Simulation summary

## Mn-Al compound MnAl₆ (space group Cmcm, orthorhombic)
r2SCAN results
volume: 14.9 Å³/atom

## HfBa₂S₂Se₂ (space group I4/mmm, tetragonal)
HSE06 results
volume: 28.8 Å³/atom

## Ru-Rh-Pt-Al compound RuRhPt₂Al₄ (space group P4mm, tetragonal)
PET-MAD-S 1.6 (machine-learned potential) results
volume: 13.8 Å³/atom

## In2SiS (space group P-4m2)
PBEsol results
volume: 26.8 Å³/atom

## Zn₅CdSnO₈ (zinc cadmium tin oxide) (space group Immm, orthorhombic)
r2SCAN results
volume: 11.3 Å³/atom

## Ta-Ni-Al compound TaNiAl₆ (space group C2, monoclinic)
HSE06 results
volume: 15.0 Å³/atom

## Sc2S2Te (space group Immm)
HSE06 results
volume: 25.1 Å³/atom

## Mn-Rh-Cd-In compound MnRh₆Cd₄In (space group Amm2, orthorhombic)
PET-OMat-S (machine-learned potential) results
volume: 16.4 Å³/atom

## Mg₄TeS₃ (space group Amm2, orthorhombic)
r2SCAN results
volume: 26.0 Å³/atom

## Hg-Sn-Bi compound HgSnBi₂ (space group R-3m, rhombohedral)
PET-OMat-S (machine-learned potential) results
remark: doubtful: it relaxed to a cell whose proportions differ from the given one's by over 8%
volume: 31.3 Å³/atom

## Gd-Ni-Pd-In compound GdNi₃PdIn (space group R3m, rhombohedral)
PBEsol results
volume: 15.0 Å³/atom

## Ca-Ir-Rh compound Ca₂IrRh₃ (space group R-3m, rhombohedral)
PBEsol results
volume: 17.4 Å³/atom

## Hg₂Zn₆S₆TeSe (space group Imm2, orthorhombic)
PET-OMAD-S (machine-learned potential) results
volume: 22.0 Å³/atom

## AlBAs2 (space group R3m)
PET-MAD-S 1.6 (machine-learned potential) results
volume: 18.2 Å³/atom

## Hf₂TaWSi₂ (hafnium tantalum tungsten silicide) (space group Pmn2₁, orthorhombic)
PBEsol results
volume: 16.7 Å³/atom

## CaLa₄N₄ (calcium lanthanum nitride) (space group I4/m, tetragonal)
r2SCAN results
volume: 20.5 Å³/atom